DFT results

Crystal; Space group; System; Theory; Remark; ω_max(Γ) [cm⁻¹]
SbAlPAs; Cc; on the lattice of TlAlPAs; PBEsol; without LO-TO splitting; 434